Relaxed structures from a DFT study of H2 adsorbed on Co/Si-terminated CoSi(100) precovered with 8.5 Cl per nm²

They can include metastable forms and reference structures, such as a clean host or a free molecule. Learned potentials proposed many of the starting structures, and made any amorphous part.

A slab (Cl10Co48H2Si48), relaxed in rev-vdW-DF2 with the first 48 atoms held:
108
Lattice="12.4992 0 0 -3.1248 9.3744 0 0 0 25" pbc="T T F"
Co 0 2.219 6
Co 6.25 2.219 6
Co 3.125 5.344 6
Co 9.374 5.344 6
Co 0 8.469 6
Co 6.25 8.469 6
Si 0.983 0 6.055
Si 7.232 0 6.055
Si 4.107 3.125 6.055
Si 10.357 3.125 6.055
Si 0.983 6.25 6.055
Si 7.232 6.25 6.055
Si 4.687 0.58 6.874
Si 10.937 0.58 6.874
Co 2.468 1.562 6.929
Co 8.718 1.562 6.929
Si 1.562 3.704 6.874
Si 7.812 3.704 6.874
Co -0.657 4.687 6.929
Co 5.593 4.687 6.929
Si -1.562 6.829 6.874
Si 4.687 6.829 6.874
Co 2.468 7.812 6.929
Co 8.718 7.812 6.929
Co 4.687 2.468 8.21
Co 10.937 2.468 8.21
Co 1.562 5.593 8.21
Co 7.812 5.593 8.21
Co -1.562 8.718 8.21
Co 4.687 8.718 8.21
Si 0.58 1.562 8.264
Si 6.829 1.562 8.264
Si 3.704 4.687 8.264
Si 9.954 4.687 8.264
Si 0.58 7.812 8.264
Si 6.829 7.812 8.264
Co 5.344 0 9.139
Co 11.594 0 9.139
Si 3.125 0.983 9.084
Si 9.374 0.983 9.084
Co 2.219 3.125 9.139
Co 8.469 3.125 9.139
Si 0 4.107 9.084
Si 6.25 4.107 9.084
Co -0.906 6.25 9.139
Co 5.344 6.25 9.139
Si 3.125 7.232 9.084
Si 9.374 7.232 9.084
Co 0.011 2.209 10.406
Co 6.249 2.224 10.411
Co 3.153 5.355 10.403
Co 9.389 5.359 10.409
Co 0 8.458 10.437
Co 6.247 8.467 10.436
Si 4.105 3.107 10.483
Si 10.354 3.099 10.474
Si 0.993 6.25 10.47
Si 7.234 6.253 10.484
Si -2.14 9.347 10.53
Si 4.102 9.365 10.531
Co 2.482 1.53 11.306
Co 8.732 1.531 11.31
Si 1.597 3.663 11.291
Si 7.818 3.665 11.306
Co -0.632 4.623 11.3
Co 5.598 4.641 11.332
Si -1.527 6.785 11.322
Si 4.711 6.803 11.305
Co 2.506 7.785 11.347
Si 4.635 0.545 11.362
Si 10.893 0.55 11.358
Co 8.762 7.786 11.356
Co 1.599 5.569 12.523
Co 7.821 5.567 12.546
Co 4.742 2.468 12.584
Co 11.021 2.485 12.577
Si 0.638 1.528 12.717
Si 6.867 1.578 12.729
Si 9.945 4.701 12.708
Co -1.605 8.587 12.716
Co 4.657 8.62 12.692
Si 3.721 4.671 12.784
Si 0.625 7.744 12.765
Si 6.88 7.782 12.761
Co 2.254 3.053 13.442
Co 8.543 3.07 13.411
Co -0.872 6.103 13.408
Co 5.424 6.125 13.392
Co 2.23 9.289 13.427
Co 8.489 9.289 13.43
Si 0.145 3.99 13.508
Si 3.163 7.051 13.633
Si 6.382 4.002 13.691
Si 9.388 7.045 13.672
Si 3.646 1.397 14.284
Si 9.959 1.438 14.284
H 6.024 6.441 14.871
Cl -0.964 9.211 14.853
Cl 5.291 9.312 14.852
H 5.184 6.382 14.975
Cl -0.496 4.912 15.411
Cl 5.125 0.511 15.658
Cl 11.463 0.577 15.659
Cl 2.653 2.874 15.696
Cl 9.125 2.949 15.663
Cl 2.752 6.659 15.686
Cl 8.979 6.674 15.72
Cl 5.978 3.789 15.768

A slab (Cl10Co48H2Si48), relaxed in rev-vdW-DF2 with the first 48 atoms held:
108
Lattice="12.4992 0 0 -3.1248 9.3744 0 0 0 25" pbc="T T F"
Co 0 2.219 6
Co 6.25 2.219 6
Co 3.125 5.344 6
Co 9.374 5.344 6
Co 0 8.469 6
Co 6.25 8.469 6
Si 0.983 0 6.055
Si 7.232 0 6.055
Si 4.107 3.125 6.055
Si 10.357 3.125 6.055
Si 0.983 6.25 6.055
Si 7.232 6.25 6.055
Si 4.687 0.58 6.874
Si 10.937 0.58 6.874
Co 2.468 1.562 6.929
Co 8.718 1.562 6.929
Si 1.562 3.704 6.874
Si 7.812 3.704 6.874
Co -0.657 4.687 6.929
Co 5.593 4.687 6.929
Si -1.562 6.829 6.874
Si 4.687 6.829 6.874
Co 2.468 7.812 6.929
Co 8.718 7.812 6.929
Co 4.687 2.468 8.21
Co 10.937 2.468 8.21
Co 1.562 5.593 8.21
Co 7.812 5.593 8.21
Co -1.562 8.718 8.21
Co 4.687 8.718 8.21
Si 0.58 1.562 8.264
Si 6.829 1.562 8.264
Si 3.704 4.687 8.264
Si 9.954 4.687 8.264
Si 0.58 7.812 8.264
Si 6.829 7.812 8.264
Co 5.344 0 9.139
Co 11.594 0 9.139
Si 3.125 0.983 9.084
Si 9.374 0.983 9.084
Co 2.219 3.125 9.139
Co 8.469 3.125 9.139
Si 0 4.107 9.084
Si 6.25 4.107 9.084
Co -0.906 6.25 9.139
Co 5.344 6.25 9.139
Si 3.125 7.232 9.084
Si 9.374 7.232 9.084
Co 0.013 2.229 10.422
Co 6.266 2.218 10.4
Co 3.141 5.341 10.404
Co 9.393 5.363 10.419
Co 0.002 8.452 10.436
Co 6.243 8.461 10.433
Si 4.113 3.123 10.45
Si 10.357 3.117 10.489
Si 0.986 6.236 10.473
Si 7.233 6.259 10.473
Si -2.148 9.352 10.529
Si 4.116 9.357 10.523
Si 4.696 0.559 11.283
Co 2.478 1.531 11.32
Co 8.736 1.531 11.313
Si 1.596 3.665 11.302
Si 7.823 3.658 11.3
Co 5.59 4.646 11.321
Si 4.703 6.792 11.302
Co 2.513 7.776 11.324
Si 10.896 0.531 11.363
Co -0.674 4.691 11.394
Si -1.557 6.846 11.355
Co 8.784 7.774 11.353
Co 4.739 2.48 12.513
Co 7.783 5.551 12.527
Co 11.004 2.454 12.588
Co 1.569 5.548 12.551
Si 6.864 1.579 12.723
Si 9.918 4.723 12.739
Si 0.667 7.724 12.721
Si 6.842 7.781 12.732
Co 4.623 8.604 12.702
Si 0.601 1.523 12.768
Si 3.701 4.626 12.811
Co -1.444 8.759 12.765
Co 8.533 3.066 13.413
Co 5.396 6.103 13.392
Co 8.496 9.248 13.448
Co 2.221 9.274 13.387
Si 3.307 0.991 13.533
Co 2.234 2.985 13.525
Si 0.105 3.969 13.508
Co -0.963 6.264 13.561
Si 3.162 7.007 13.637
Si 6.362 3.986 13.669
Si 9.195 7.037 13.732
Si 9.947 1.417 14.299
Cl 5.251 9.297 14.842
H 6.008 6.405 14.873
H 5.175 6.311 14.989
Cl -1.187 8.008 15.004
Cl 4.475 0.45 15.387
Cl -0.602 4.765 15.385
Cl 11.451 0.53 15.672
Cl 9.075 2.9 15.677
Cl 2.18 2.974 15.687
Cl 5.831 3.623 15.683
Cl 8.589 6.454 15.698
Cl 2.752 6.749 15.7

A slab (Cl10Co48H2Si48), relaxed in rev-vdW-DF2 with the first 48 atoms held:
108
Lattice="12.4992 0 0 -3.1248 9.3744 0 0 0 25" pbc="T T F"
Co 0 2.219 6
Co 6.25 2.219 6
Co 3.125 5.344 6
Co 9.374 5.344 6
Co 0 8.469 6
Co 6.25 8.469 6
Si 0.983 0 6.055
Si 7.232 0 6.055
Si 4.107 3.125 6.055
Si 10.357 3.125 6.055
Si 0.983 6.25 6.055
Si 7.232 6.25 6.055
Si 4.687 0.58 6.874
Si 10.937 0.58 6.874
Co 2.468 1.562 6.929
Co 8.718 1.562 6.929
Si 1.562 3.704 6.874
Si 7.812 3.704 6.874
Co -0.657 4.687 6.929
Co 5.593 4.687 6.929
Si -1.562 6.829 6.874
Si 4.687 6.829 6.874
Co 2.468 7.812 6.929
Co 8.718 7.812 6.929
Co 4.687 2.468 8.21
Co 10.937 2.468 8.21
Co 1.562 5.593 8.21
Co 7.812 5.593 8.21
Co -1.562 8.718 8.21
Co 4.687 8.718 8.21
Si 0.58 1.562 8.264
Si 6.829 1.562 8.264
Si 3.704 4.687 8.264
Si 9.954 4.687 8.264
Si 0.58 7.812 8.264
Si 6.829 7.812 8.264
Co 5.344 0 9.139
Co 11.594 0 9.139
Si 3.125 0.983 9.084
Si 9.374 0.983 9.084
Co 2.219 3.125 9.139
Co 8.469 3.125 9.139
Si 0 4.107 9.084
Si 6.25 4.107 9.084
Co -0.906 6.25 9.139
Co 5.344 6.25 9.139
Si 3.125 7.232 9.084
Si 9.374 7.232 9.084
Co 0.006 2.207 10.41
Co 6.255 2.207 10.41
Co 3.148 5.361 10.404
Co 9.398 5.361 10.404
Co -0.001 8.463 10.439
Co 6.249 8.463 10.439
Si 4.106 3.098 10.473
Si 10.356 3.098 10.473
Si 0.989 6.26 10.469
Si 7.239 6.261 10.469
Si -2.142 9.351 10.537
Si 4.107 9.351 10.537
Co 2.481 1.533 11.311
Co 8.731 1.533 11.311
Si 1.585 3.666 11.286
Si 7.834 3.667 11.286
Co -0.642 4.626 11.299
Co 5.608 4.626 11.3
Si -1.53 6.793 11.327
Si 4.72 6.793 11.327
Si 4.636 0.551 11.367
Si 10.886 0.551 11.368
Co 2.509 7.794 11.36
Co 8.758 7.794 11.359
Co 1.578 5.58 12.52
Co 7.827 5.58 12.52
Co 4.751 2.492 12.587
Co 11.001 2.492 12.588
Si 0.63 1.537 12.727
Si 6.88 1.538 12.726
Si 3.688 4.7 12.715
Si 9.938 4.7 12.715
Co -1.6 8.602 12.728
Co 4.648 8.602 12.727
Si 0.622 7.748 12.773
Si 6.871 7.748 12.773
Co 2.251 3.076 13.433
Co 8.5 3.077 13.432
Co -0.88 6.109 13.408
Co 5.369 6.109 13.409
Co 2.227 9.308 13.436
Co 8.477 9.307 13.437
Si 0.136 3.995 13.511
Si 6.385 3.994 13.51
Si 3.143 7.061 13.675
Si 9.392 7.061 13.674
Si 3.659 1.452 14.289
Si 9.908 1.452 14.289
Cl -0.933 9.256 14.876
Cl 5.314 9.26 14.869
Cl -0.527 4.891 15.414
Cl 5.722 4.888 15.412
Cl 5.192 0.671 15.665
Cl 11.438 0.666 15.666
Cl 2.695 2.948 15.689
Cl 8.945 2.948 15.689
Cl 2.749 6.735 15.725
Cl 9.003 6.732 15.726
H 6.418 7.516 17.572
H 5.729 7.551 17.871

A slab (Cl10Co48H2Si48), relaxed in rev-vdW-DF2 with the first 48 atoms held:
108
Lattice="12.4992 0 0 -3.1248 9.3744 0 0 0 25" pbc="T T F"
Co 0 2.219 6
Co 6.25 2.219 6
Co 3.125 5.344 6
Co 9.374 5.344 6
Co 0 8.469 6
Co 6.25 8.469 6
Si 0.983 0 6.055
Si 7.232 0 6.055
Si 4.107 3.125 6.055
Si 10.357 3.125 6.055
Si 0.983 6.25 6.055
Si 7.232 6.25 6.055
Si 4.687 0.58 6.874
Si 10.937 0.58 6.874
Co 2.468 1.562 6.929
Co 8.718 1.562 6.929
Si 1.562 3.704 6.874
Si 7.812 3.704 6.874
Co -0.657 4.687 6.929
Co 5.593 4.687 6.929
Si -1.562 6.829 6.874
Si 4.687 6.829 6.874
Co 2.468 7.812 6.929
Co 8.718 7.812 6.929
Co 4.687 2.468 8.21
Co 10.937 2.468 8.21
Co 1.562 5.593 8.21
Co 7.812 5.593 8.21
Co -1.562 8.718 8.21
Co 4.687 8.718 8.21
Si 0.58 1.562 8.264
Si 6.829 1.562 8.264
Si 3.704 4.687 8.264
Si 9.954 4.687 8.264
Si 0.58 7.812 8.264
Si 6.829 7.812 8.264
Co 5.344 0 9.139
Co 11.594 0 9.139
Si 3.125 0.983 9.084
Si 9.374 0.983 9.084
Co 2.219 3.125 9.139
Co 8.469 3.125 9.139
Si 0 4.107 9.084
Si 6.25 4.107 9.084
Co -0.906 6.25 9.139
Co 5.344 6.25 9.139
Si 3.125 7.232 9.084
Si 9.374 7.232 9.084
Co -0.005 2.213 10.43
Co 6.27 2.233 10.416
Co 9.389 5.327 10.419
Co 3.133 5.357 10.419
Co 0.028 8.472 10.398
Co 6.267 8.487 10.422
Si 7.236 0.001 10.487
Si 4.097 3.134 10.475
Si 10.359 3.104 10.535
Si 0.985 6.235 10.489
Si 7.234 6.228 10.489
Si -2.133 9.372 10.469
Si 10.979 0.546 11.31
Si 4.692 0.552 11.293
Co 2.492 1.53 11.312
Si 7.813 3.705 11.332
Co 5.623 4.647 11.343
Co -0.633 4.662 11.305
Si -1.52 6.804 11.288
Si 4.695 6.775 11.327
Co 8.748 7.746 11.307
Co 8.726 1.558 11.425
Si 1.516 3.658 11.374
Co 2.472 7.779 11.35
Co 4.687 2.444 12.53
Co -1.504 8.717 12.526
Co 4.693 8.663 12.55
Co 1.621 5.583 12.587
Co 7.862 5.62 12.607
Si 6.809 1.6 12.742
Co 10.882 2.367 12.71
Si 10.033 4.675 12.737
Si 6.827 7.787 12.743
Si 0.637 1.515 12.755
Si 3.735 4.68 12.79
Si 0.607 7.827 12.804
Co 2.288 3.017 13.437
Co -0.858 6.191 13.426
Co 8.506 9.239 13.391
Co 2.309 9.309 13.402
Co 8.405 3.154 13.494
Co 5.429 6.113 13.479
Si 9.556 7.154 13.519
Si 9.453 0.741 13.567
Si 3.237 0.882 13.66
Si 3.216 7.138 13.689
Si 6.164 3.913 13.751
Si 0.536 4.529 14.302
Cl -0.924 2.938 14.83
H 6.079 0.25 14.865
H 5.24 0.283 14.982
Cl 8.696 4.494 15.196
Cl 8.933 8.131 15.402
Cl 5.954 6.673 15.483
Cl 8.78 0.986 15.552
Cl 2.761 0.39 15.678
Cl 5.597 3.298 15.7
Cl 2.027 3.64 15.651
Cl -0.465 5.977 15.689
Cl 2.732 6.959 15.74
